Cs2PbCl6(111) (Fm-3m) with a HfSe2(0001) (P-3m1) overlayer by r²SCAN+rVV10 -> work per unit area to separate the interface into two free surfaces 0.265 J/m2, shortest distance across the interface 3.76 Å, interface dipole Δ -0.00152 eV
Ag(110) contact to 1L-WSSe (S side down) by r²SCAN+rVV10 with HSE06 band edges (remark: this method failed a lab check: a barrier's change between two contacts, against spectra) -> n-type barrier height 0.296 eV, p-type barrier height 1.63 eV
Zr on top of GaAs(100) by r²SCAN -> interface energy -1.93 J/m2
MoS2(0001) (P63/mmc) with a Zr2InN(0001) (P63/mmc) overlayer by r²SCAN+rVV10 -> shortest distance across the interface 2.59 Å, interface dipole Δ -0.289 eV
Cu(111) (Fm-3m) contact on Ag4SiO4(101) (P42/n) by r²SCAN+rVV10 with HSE06 band edges (remark: this method failed a lab check: a barrier's change between two metals on one substrate) -> n-type barrier height 0.272 eV, p-type barrier height 1.53 eV
Au(100) (Fm-3m) contact on BaSe(100) (Fm-3m) by r²SCAN+rVV10 with HSE06 band edges (remark: this method failed a lab check: a barrier's change between two metals on one substrate) -> n-type barrier height 0.958 eV, p-type barrier height 1.71 eV
InP(111)A (F-43m) with a RbDyS2(0001) (R-3m) overlayer, fit 3 by r²SCAN+rVV10 -> work per unit area to separate the interface into two free surfaces 0.326 J/m2, shortest distance across the interface 3.43 Å, interface dipole Δ -1.59 eV
Sr3WO6 (tristrontium tungstate) (No. 14) by r²SCAN -> formation energy -2.99 eV per atom
LiPb(11-20) (R-3m) contact on Cu2CdSiTe4(110) (I-42m) by r²SCAN+rVV10 with HSE06 band edges (remark: this method failed a lab check: a barrier's change between two metals on one substrate) -> n-type barrier height 0.727 eV, p-type barrier height 0.413 eV
BaAgSb(10-10) (P63/mmc) with a W(110) (Im-3m) overlayer by r²SCAN+rVV10 (remark: this method failed a lab check: work of separation) -> work per unit area to separate the interface into two free surfaces 1.89 J/m2
Ir(001) on Ca-ended CaZrO3(010) (orthorhombic perovskite structure) by r²SCAN+rVV10 -> equilibrium interface separation deq 2.20 Å
InGaN2(100) (Pmc21) [wurtzite (11-20)] with a KNbO3(100) (Amm2) overlayer by r²SCAN+rVV10 -> work per unit area to separate the interface into two free surfaces 0.803 J/m2, shortest distance across the interface 1.99 Å, interface dipole Δ -3.24 eV